Computed values

Compound & Symmetry & System & Theory & Remark & Solution energy without ZPE correction [eV] & Impurity solution energy after r2SCAN zero-point correction [eV] \\
\hline
Ni3Al & Pm-3m & P trapped at a vacancy of Ni, P next to 8 Ni and 4 Al, including the vacancy's formation, P taken from P2 gas, removed Ni referred to the pure element & r2SCAN+rVV10 on rescaled r2SCAN geometries & not checked against measurements; run without spin, though r2SCAN would give the crystal moments & -2.26 & -2.24 \\